First-principles data

When MnAl₂TiO₆ (#146) ((0001) biaxial strain, ε = -0.5%) is calculated with SevenNet-l3i5 (machine-learned potential) (remark: not the ground state), the strain energy Es is 0.661 meV atom⁻¹ and the mean in-plane normal stress in the tension-positive convention is -2.172 GPa.
We ran rev-vdW-DF2 on montroydite (mercury monoxide) (#62) (under uniaxial strain of +1.5% in the [100] direction, other dimensions fixed) and found that its directionally averaged hole effective mass (harmonic mean) is 1.271 m_e, its strain energy Es is 1.086 meV atom⁻¹ and its stress along the uniaxial loading direction (positive for tension) is 1.728 GPa.
When Cr₈Ir (#139) (under uniaxial strain of -1.5% in the [001] direction) is calculated with r2SCAN, the mean transverse strain ε_trans is 0.379 %.
We ran MACE-MPA-0 (machine-learned potential) on Bi2GeN (P63/mmc) and found that its VRH shear modulus G is 17.97 GPa, its modulus of elasticity (Hill average) is 50.12 GPa, its elastic modulus C11 is 100.6 GPa, its elastic modulus C12 is 79.21 GPa, its elastic modulus C13 is 61.46 GPa and its elastic modulus C33 is 106.4 GPa.
When CoAg (#166) (at a pressure of 8 GPa) is calculated with PBEsol, the unit-cell parameter a is 2.635 Å, the c is 13.07 Å, the density is 10.57 g cm⁻³, the mean NN distance is 2.635 Å, the minimum first-shell distance around Co is 2.635 Å and the longest Co bond length in the first coordination shell is 2.657 Å.
We ran TM on CoPd₄ (#87) (treated as non-magnetic) and found that its near-Fermi-level density of states (DOS, window half-width ≈ 0.4 eV) is 1.955 states/eV per atom.
We ran SevenNet-l3i5 (machine-learned potential) on Ti2Mo (C2/m) and found that its volume per atom is 16.1 Å³ per atom.
When Hg₆Se₄TeS (#21) is calculated with Stillinger-Weber (force field), the VRH shear modulus G is 18.59 GPa, the modulus of elasticity (Hill average) is 49.86 GPa, the Voigt-Reuss-Hill Poisson ratio ν_VRH is 0.341, the longitudinal acoustic velocity (polycrystalline average) is 3.072 km s⁻¹, the isotropic aggregate VS is 1.509 km s⁻¹ and the elastic Debye temperature θD is 165.3 K.